We ran PW91 on the hcp Tc(0001) surface (13.2 Å thick layer) (remark: doubtful: it includes the strain energy of another functional's geometry) and found that its surface energy is 2.2 J/m2.
When the (100) surface of In3Al2As2Sb3 in Imm2 (8.9 Å film) is calculated with LDA (remark: doubtful: it includes the strain energy of another functional's geometry), the surface energy is 0.6 J/m2.
We ran optB88-vdW on the trigonal SiC(11-20) surface in P3m1, No. 156 (6.2 Å thick layer) (remark: doubtful: it includes the strain energy of another functional's geometry) and found that its surface energy is 2.9 J/m2. When SiC (phase not stated) is measured, the mean surface energy is 2.8 J/m² (ceramic).
When the trigonal ordered In0.5Al0.5P0.5Sb0.5(11-20) surface in P3m1, No. 156 (8.5 Å thick layer) is calculated with WC (remark: doubtful: it includes the strain energy of another functional's geometry), the surface energy is 0.3 J/m2.
We ran SCAN on the rhombohedral KO3Br(11-20) surface in R3m, No. 160 (9.1 Å thick layer) (remark: doubtful: it includes the strain energy of another functional's geometry) and found that its surface energy is 0.2 J/m2.
We ran MACE-MPA-0 (machine-learned potential) on the (0001) surface of hexagonal ZnAg3 intermetallic in P63/mmc, No. 194 (4.6 Å thick layer) and found that its surface energy is 0.7 J/m2.
We ran SevenNet-l3i5 (machine-learned potential) on the rhombohedral Hf4C3N(11-20) surface in R-3m, No. 166 (8.2 Å thick layer) and found that its surface energy is 3.0 J/m2.
When the rock salt HfN(001) surface in Fm-3m, No. 225 (13.5 Å thick layer) is calculated with PBE (remark: doubtful: it includes the strain energy of another functional's geometry), the surface energy is 1.4 J/m2.
When the trigonal InBPSb(11-20) surface in P3m1, No. 156 (7.9 Å thick layer) is calculated with PET-MAD-S 1.6+D3(BJ) (machine-learned potential), the surface energy is 0.8 J/m2.
We ran RPBE on the rock salt HfC(001) surface (14.0 Å thick layer) (remark: doubtful: it includes the strain energy of another functional's geometry) and found that its surface energy is 1.6 J/m2. When HfC (phase not stated) is measured, the mean surface energy is 1.825 J/m² (1773 K, multiphase equilibrium).
When the rhombohedral tin arsenide Sn4As3(10-11) surface in R-3m, No. 166 (7.2 Å thick layer) is calculated with LDA (remark: doubtful: it includes the strain energy of another functional's geometry), the surface energy is 0.6 J/m2.
When the cubic lead germanide PbGe(110) surface in F-43m, No. 216 (11.4 Å thick layer) is calculated with PBEsol (remark: doubtful: it includes the strain energy of another functional's geometry), the surface energy is 0.6 J/m2.
We ran vdW-DF on the (001) surface of VO2(R) (7.0 Å thick layer) and found that its surface energy is 1.4 J/m2.
When the 2H-Ag(0001) surface (7.1 Å thick layer) is calculated with SCC-DFTB (tight binding), the surface energy is 1.1 J/m2. When Ag (Fm-3m) is measured, the mean surface energy is 1.14 J/m² (crystal-vapour).
We ran PBE on the (10-10) surface of trigonal Cu2Al3 intermetallic in P-3m1, No. 164 (7.2 Å thick layer) and found that its surface energy is 1.4 J/m2.
We ran PBEsol+D3 on the tetragonal Al2NP(100) surface in P-4m2, No. 115 (16.0 Å thick layer) (remark: doubtful: it includes the strain energy of another functional's geometry) and found that its surface energy is 1.2 J/m2.
When the baddeleyite-type HfO2(010) surface (7.7 Å thick layer) is calculated with PET-OMat-S (machine-learned potential), the surface energy is 2.5 J/m2.
We ran PBEsol on the tetragonal ordered CsBr0.5I0.5(110) surface in P4/mmm, No. 123 (12.4 Å thick layer) and found that its surface energy is 0.1 J/m2.
When the monoclinic SnGe2SeTe2(010) surface in Cm, No. 8 (4.2 Å thick layer) is calculated with MACE-MPA-0 (machine-learned potential), the surface energy is 0.1 J/m2.
We ran PBEsol on the hexagonal scandium gold germanide ScAuGe(10-10) surface in P63mc, No. 186 (14.9 Å thick layer) and found that its surface energy is 1.7 J/m2.
We ran r2SCAN on the orthorhombic zirconium tantalum iridium silicide ZrTaIr2Si2(100) surface in Pmn21, No. 31 (3.9 Å thick layer) and found that its surface energy is 2.5 J/m2.
We ran revPBE on the (111) surface of fluorite-type PtAl2 in Fm-3m (6.8 Å film) and found that its surface energy is 1.2 J/m2.
When the L12-ordered Fe3Pd(111) surface (4.2 Å thick layer) is calculated with MEAM (force field), the surface energy is 2.0 J/m2.
When the trigonal Ga3PAsSb(11-20) surface in P3m1, No. 156 (6.1 Å thick layer) is calculated with SevenNet-l3i5 (machine-learned potential), the surface energy is 0.5 J/m2.
We ran r2SCAN on the (110) surface of ScAlN2 in P4/mmm (8.6 Å film) (remark: doubtful: it includes the strain energy of another functional's geometry) and found that its surface energy is 1.1 J/m2.
When the monoclinic hafnium molybdenum arsenide HfMoAs4(010) surface in Cm, No. 8 (5.0 Å thick layer) is calculated with PBEsol, the surface energy is 1.7 J/m2.
We ran r2SCAN on the (010) surface of RuIr5 in C2/m (4.0 Å film) (remark: doubtful: it includes the strain energy of another functional's geometry) and found that its surface energy is 3.1 J/m2.
When the (110) surface of BaCa in Pm-3m (19.6 Å film) is calculated with PET-OMat-S (machine-learned potential), the surface energy is 0.2 J/m2.
When the hexagonal tantalum lead selenide TaPbSe2(11-20) surface in P-6m2, No. 187 (3.4 Å thick layer) is calculated with PBEsol, the surface energy is 0.9 J/m2.
When the (001) surface of cubic NaIn intermetallic in Fd-3m, No. 227 (7.4 Å thick layer) is calculated with PET-OMAD-S (machine-learned potential), the surface energy is 0.5 J/m2.
When the monoclinic LiSbS2(001) surface in C2/c, No. 15 (8.2 Å thick layer) is calculated with PBE+D3(BJ) (remark: doubtful: it includes the strain energy of another functional's geometry), the surface energy is 0.6 J/m2.
We ran PBE on the cubic cesium tin iodide Cs2SnI6(111) surface in Fm-3m, No. 225 (7.0 Å thick layer) and found that its surface energy is 0.0 J/m2.